{"formula": "glassy InGaZnO4", "case": "Ga atom (with a share of the trapped electrons; neighbours O at 1.89, 1.90 and 1.91 Å; nearest metal Zn at 2.46 Å; 2.65 Å from the defect) at interstitial H (charge -1; as a hydroxyl; nearest metals In at 2.6 Å, Zn at 2.6 Å, Ga at 2.7 Å, In at 2.7 Å and In at 2.7 Å)", "xc": "HSE06 ΔSCF on r2SCAN geometries", "remark": "not checked against measurements; a learned potential made the glass; metals trap two of the electrons, and in HSE06 such forms are almost never as stable as charge +1; without the cell's charged background, about 0.2 eV higher per unit of positive charge", "ΔBE(Ga 2p) relative to the Ga mean in the defect-free film [eV]": -0.44}